Simulation summary

| formula | symmetry | system | theory | remark | result |
|---|---|---|---|---|---|
| gas-phase dissociation Ir(allyl)(CO) → Ir(CO) + allyl | - | - | ωB97M-V//ωB97X-D3(BJ) | not checked against measurements | energy required to break the bond at T = 0 K 2.88 eV |
| Pb<sub>2</sub>ZrTiO<sub>6</sub> | No. 160 | F interstitial, atoms exchanged with reservoirs of the pure elements | r2SCAN with HSE06 band edges | a lower state may be missing; not checked against measurements | defect formation energy E^f for a mid-gap Fermi level -1.50 eV; preferred defect charge q with the electron chemical potential at mid-gap -1 e |
| amorphous HfO<sub>2</sub> with 6.7 OH per 100 Å² of surface | - | reaction HfI4 → HfI3* + I*, surface cell area 1.19 nm² | HSE06-D3(BJ)//r2SCAN+rVV10 | not checked against measurements; one patch of a glass that a learned potential made | reaction energy from the separated reactants to the adsorbed products -3.09 eV |
| w-ZnO:Be with Be at 8.33% of cation sites | - | (0001) thin film under -2% biaxial strain, one quasirandom Zn<sub>44</sub>Be<sub>4</sub>O<sub>48</sub> supercell | r2SCAN+rVV10 | not checked against measurements | static dielectric constant perpendicular to c at fixed strain 8.33; clamped static relative permittivity along the c axis 9.03 |
| step in which adsorbed CH<sub>3</sub>N(CH<sub>3</sub>)CH<sub>2</sub>CHN(CH<sub>3</sub>)CH<sub>3</sub> and adsorbed O react to give adsorbed CH<sub>3</sub>N(CH<sub>3</sub>)CH<sub>2</sub>CN(CH<sub>3</sub>)CH<sub>3</sub> and adsorbed OH on Ni(111) | - | - | RPBE//rev-vdW-DF2 | not checked against measurements | reaction energy with each species adsorbed separately 0.02 eV |
| clean copper (111) surface | - | tetrakis(dimethylamido)hafnium adsorbed on a full inhibitor layer of pyrrole (bound by pyrrole → C4H4N* + ½ H2; 4.0 per nm²), surface cell area 1.48 nm², p = 10 Pa | transition-state theory on rev-vdW-DF2//r2SCAN+rVV10 | not checked against measurements; with estimated vibrations | log10 θ<sub>eq</sub> of the intact molecule at 250 °C, neglecting reactions -8.9 |
| amorphous carbon hydrogenated to 36 at.% H (model composition C<sub>96</sub>H<sub>54</sub>) | - | one triplet O2 molecule, bottleneck in one amorphous cell, ringed by 23 C atoms, centred 1.54 Å from the closest atom of the unperturbed matrix, shortest contact d(O–H) = 2.02 Å | r2SCAN+rVV10 | not checked against measurements; the glass is a bond-switching model; the search can miss sites where the gas takes an electron or reacts; the top is approximate, as no saddle converged | permeation activation energy E<sub>P</sub> (maximum along the most favorable pathway through the glass, measured from the free gas) 1.27 eV; diffusion activation energy E<sub>D</sub> (maximum along the most favourable pathway through the glass, measured from the most stable site) 1.33 eV; zero-point energy (ZPE) correction to the energy barrier for permeation 0.04 eV |
| CN adlayer on the Si-terminated NiSi<sub>2</sub> (111) facet | - | supercell area of 1.15 nm² | r2SCAN+rVV10//rev-vdW-DF2 | not checked against measurements; the surface itself rearranges; lies above a mixture of thinner and denser layers in rev-vdW-DF2; may be far too high, as forms that rebuild the surface were set aside | ΔE<sub>f</sub> per adsorbate at θ = 11.3 nm⁻² (ref. CH<sub>4</sub>(g), NH<sub>3</sub>(g), H<sub>2</sub>(g)) 3.29 eV; ΔE<sub>f</sub> per adsorbate at θ = 14.8 nm⁻² (ref. CH<sub>4</sub>(g), NH<sub>3</sub>(g), H<sub>2</sub>(g)) 3.37 eV |
| solution-phase exchange [Sb(HO<sub>2</sub>)<sub>2</sub>(OH)<sub>4</sub>]⁻ + H<sub>2</sub>O<sub>2</sub> ⇄ [Sb(HO<sub>2</sub>)<sub>3</sub>(OH)<sub>3</sub>]⁻ + H<sub>2</sub>O (solvent: water) | - | ligand, in any protonation state: peroxide | ωB97M-V/SMD//B3LYP-D4 with no outer waters | not checked against measurements, and ωB97M-V/SMD's mean absolute error on binding constants is 8.1 log units | decimal logarithm of the equilibrium constant K at 25 °C -1.9; standard free energy of reaction (ΔG°_r, 25 °C) 11.1 kJ/mol |
| 5-layer stack of BN in Ab Bc Cb Bc Ca stacking | - | site order: bottom to top, uppercase = anion | DFT (LDA) | not checked against measurements | average electrostatic potential at the atoms of layer 2 relative to those of layer 1 (layers numbered from the bottom) 161.2 mV; average electrostatic potential at the atoms of layer 3 relative to those of layer 2 (layers numbered from the bottom) 4.4 mV; average electrostatic potential at the atoms of layer 4 relative to those of layer 3 (layers numbered from the bottom) 2.8 mV; average electrostatic potential at the atoms of layer 5 relative to those of layer 4 (layers numbered from the bottom) 128.8 mV |
| H interstitial defect in amorphous In<sub>2</sub>O<sub>3</sub> | - | averaged over sites, E<sub>F</sub> = CBM, ½H<sub>2</sub> reference | DD-PBE0 | a learned potential made the glass; not checked against measurements | formation energy of the defect in the +1 charge state -1.11 eV; energy of formation at charge -1, taking only the hydride form for charge -1 1.24 eV |
| single Sn atom adsorbed on the bare Ta-terminated θ-TaN(0001) surface | - | - | r2SCAN+rVV10 | this method missed its lab check on barriers; the program warned about an electronic state; the slab's magnetism may be an artefact | surface migration energy by the hopping mechanism, easiest direction 0.187 eV |
| gaseous SiCl3(OtBu) | - | name: (tert-butoxy)trichlorosilane | ωB97M-V without VV10//ωB97X-D3(BJ) | not checked against measurements | mean static electronic polarizability volume α′ 17.2 Å³ |
| Sb_Si in CsCl-type RuSi(110) (Ru/Si termination, site depth 2.1 Å) | - | - | rev-vdW-DF2 | this method missed its lab check on pure metals | substitutional impurity formation energy (μ_Sb set by gaseous SbH<sub>3</sub> minus 3/2 H<sub>2</sub>, μ_Si by bulk solid Si) 0.94 eV; impurity segregation energy, E(this site) − E(same site type 4.2 Å deep) -0.08 eV |
| amorphous SiO<sub>2</sub> with 4.1 OH per 100 Å² of surface | - | reaction [CH3O3S]* + Ru(tmm)(CO)3 → [CH3O3S]Ru(tmm)(CO)2* + CO (Ru(tmm)(CO)3 = tricarbonyl(trimethylenemethane)ruthenium) at a full inhibitor layer of methanesulfonic acid (bound by MeSO3H + OH* → CH3SO3* + H2O; 3.4 per nm²), less one molecule per cell,, surface cell area 1.45 nm² | rev-vdW-DF2//r2SCAN+rVV10 | not checked against measurements; an unconfirmed saddle; one patch of a glass that a learned potential made; the slab has a lower form | E<sub>TS</sub> relative to the separated reactants 1.29 eV; activation barrier from the adsorbed state 2.05 eV |
| Ir | No. 225 | freestanding (110) thin film (t = 0.41 nm), 3 monolayers, 300 K, transport along [001] | DFT (r2SCAN) | not checked against measurements | ballistic Landauer conductance per unit width at μ − E<sub>F</sub> = -0.2 eV 5.74 G₀/nm; ballistic Landauer conductance per unit width at μ − E<sub>F</sub> = -0.1 eV 5.35 G₀/nm; ballistic Landauer conductance per unit width at μ − E<sub>F</sub> = +0.1 eV 10.7 G₀/nm; ballistic Landauer conductance per unit width at μ − E<sub>F</sub> = +0.2 eV 10.2 G₀/nm |
| amorphous InGaZnO4 of low density (5.53 g/cm³) | - | Zn atom (bonded to 4 O; 3.63 Å from the defect) at an O vacancy (charge 0; the missing O was bonded to 3 In and 1 Ga; nearest metals In at 2.2 Å, Ga at 2.2 Å, In at 2.4 Å, In at 2.8 Å and In at 3.0 Å) | HSE06 on r2SCAN geometries | such values missed their lab check; a learned potential made the glass | ⁶⁷Zn quadrupole coupling constant (C_Q) 27.0 MHz |
| Ru2Si | Pnma | Ru vacancy, the 4c Ru site whose nearest neighbor is Si at 2.44 Å | LAK + defect scattering theory | not checked against measurements | Δρ<sub>0</sub>,avg/c in the dilute limit 48.5 μΩ cm per at.% |
| the Si vacancy on Si-terminated MnP-type IrSi(011) | - | ideal cut, lowest-energy termination | DFT-PBEsol | the same calculation in r2SCAN missed its lab check on pure metals' adatoms; the perfect crystal would probably distort at 0 K; a lower path may exist; the crystal distorts easily, so it may depend on the cell | migration energy along [100] 2.68 eV |
| free-standing Hf<sub>0.5</sub>Zr<sub>0.5</sub>O<sub>2</sub> slab (parent phase: monoclinic P21/c, orientation: (110), cation layers: 8) | - | alternating Hf and Zr planes, 1 H<sub>2</sub>O adsorbed per 38 Å² cell on each surface | r2SCAN+rVV10 | not checked against measurements; sensitive to the arrangement of H | magnitude of the vacuum-level step across the film 0.09 eV; Δ(E<sub>vac</sub> − E<sub>VBM</sub>) relative to the bare film (bulk VBM, mean of the two faces) 0.76 eV |
| Ca-doped SrTiO<sub>3</sub> perovskite (4 Ca replacing Sr per 8 f.u.) | - | one quasi-random cell, (001) film at -3% biaxial strain, space group P42mc, pseudocubic axes a ≤ b | DFT-PBEsol | not checked against measurements; for one orientation of the dopants | a 3.747 Å; b lattice parameter 3.747 Å; c 4.096 Å; V/Z 57.51 Å³ |
| bare NiAl (110) substrate | - | C atom (bonded to 2 H, C and Ga; C-C 1.52 Å, C-Ga 2.10 Å; one of 2 alike) of intact adsorbed GaEt3, surface coverage 1.08 nm⁻² | RPBE ΔSCF on r2SCAN+rVV10 geometries | not checked against measurements; at best metastable, as a reacted form is lower | core-level C 1s binding-energy shift (relative to C bonded to 2 H, C and Ga in gaseous GaEt3, after adding the adsorbate-free surface's work function) -1.47 eV |
| Cu<sub>2</sub>O(100) with a bridging OH density of 5.6 nm⁻², as a model of the native oxide on Cu | - | bis(ethylcyclopentadienyl)ruthenium adsorbed on a full inhibitor layer of (dimethylamino)trimethylsilane (bound by SiMe3(NMe2) + H* → SiC3H9* + C2H7N; 2.8 per nm²), less one molecule per cell,, surface cell area 1.43 nm², p = 10 Pa | transition-state theory on rev-vdW-DF2//r2SCAN+rVV10 | not checked against measurements; with estimated vibrations | log10 θ<sub>eq</sub> of the intact molecule at 250 °C, neglecting reactions -8.2 |
| clean tungsten (110) surface | - | reaction Ru(EtCp)2 → C14H17Ru* + H* (by C-H scission; Ru(EtCp)2 = bis(ethylcyclopentadienyl)ruthenium) at a full inhibitor layer of bis(dimethylamino)dimethylsilane (bound by SiMe2(NMe2)2 → SiC4H12N* + C2H6N*; 1.3 per nm²), less one molecule per cell,, surface cell area 1.48 nm² | r2SCAN+rVV10 | - | q<sub>B</sub>(reacting W, TS) from Bader charge analysis 0.29 e; q<sub>B</sub>(reacting C, TS) from Bader charge analysis -0.41 e; q<sub>B</sub>(reacting H, TS) from Bader charge analysis -0.15 e |
| alpha-Al2O3 | R-3c | C on Al's site next to interstitial O, charge +1, C1 symmetry, local vibrational mode: the 3rd highest of 4 | DFT (r2SCAN) | - | proportion of the vibrational mode's kinetic energy localised on the carbon of the defect 0.70; squared amplitude of the normalised mass-weighted eigenvector on one O atom at a distance of 1.38 Å from the defect C 0.11; squared amplitude of the normalised mass-weighted eigenvector on one O atom at a distance of 1.41 Å from the defect C 0.05; proportion of the vibrational mode's kinetic energy localised on the oxygen of the defect 0.04; angle of the mode eigenvector to the crystallographic c axis at the defect's carbon atom 51 degrees |
| clean (100) surface of TiN | - | reaction [C5H7O2]* + Mo(NtBu)2(NMe2)2 → NMe2* + [C5H7O2]Mo(NtBu)2(NMe2)* (Mo(NtBu)2(NMe2)2 = bis(tert-butylimido)bis(dimethylamido)molybdenum) at a full inhibitor layer of acetylacetone (enol) (bound by Hacac → C5H7O2* + ½ H2; 3.4 per nm²), less one molecule per cell,, surface cell area 1.78 nm², p = 10 Pa | transition-state theory on optB88-vdW//r2SCAN+rVV10 | not checked against measurements; an unconfirmed saddle; with estimated vibrations | log10[k(250 °C)/s⁻¹] for the adsorbed precursor state reacting -19.1 |
| reaction Ru(C2H5)Cp(CO)2* + O* → Ru(CH3CH)Cp(CO)2* + OH* on Ru(0001) | - | - | rev-vdW-DF2 | this method puts whole depositions too far uphill | reaction energy with each species adsorbed separately 0.03 eV |
| atomic H adsorbed on hydroxylated wurtzite ZnO(10-10), with 3.0 terminal OH, 3.0 bridging OH and 3.0 H2O per nm² | - | coverage of 0.75 nm⁻² | r2SCAN+rVV10 | a self-trapped state could be lower; the gap nearly closes, so it's sensitive to the cell and method | adsorbate charge state from Bader charge analysis (net charge, electron gain negative) 0.61 e; adsorption-induced change in vacuum level, ΔE<sub>vac</sub> -1.03 eV; modulus of the adsorbate's Hirshfeld-projected spin magnetic moment 0.00 μ_B |
| reactant adduct in the vapor-phase ligand-exchange step MoI<sub>4</sub> + SiH<sub>2</sub>Cl<sub>2</sub> → MoClI<sub>3</sub> + SiH<sub>2</sub>ClI | - | triplet state | PBE0-D3(BJ)//ωB97X-D3(BJ) | not checked against measurements | enthalpy change from the free reactants at 298 K -12.5 kJ/mol |
| gas-phase reaction [V(SMe)4]2 → 2 V(SMe)4 | - | - | a collision-limit estimate on ωB97M(2)//PBE0-D3(BJ) | not checked against measurements; a ground state's spin is unsure | log10 of an upper bound on the high-pressure rate constant in s⁻¹ at 200 °C 5.3; log10 of an upper bound on the high-pressure rate constant in s⁻¹ at 300 °C 7.8; log10 of an upper bound on the high-pressure rate constant in s⁻¹ at 400 °C 9.4 |
| diamond cubic Si | Fd-3m | S on Si's site next to interstitial N, charge +1, Cs symmetry | DFT (r2SCAN) | - | average distance between the defect N and its 3 neighbouring Si atoms in a supercell of 64 lattice sites sampled at a single k-point 1.731 Å; average distance between the defect S and its 3 neighbouring Si atoms in a supercell of 64 lattice sites sampled at a single k-point 2.320 Å; total spin magnetic moment 0 μ_B |
| the gas-phase reaction SI → S + I | - | - | CCSD(T)//PBE0-D3(BJ) | not checked against measurements; spin-orbit coupling is treated only roughly | bond dissociation energy at 298 K (as an enthalpy) 204.6 kJ/mol |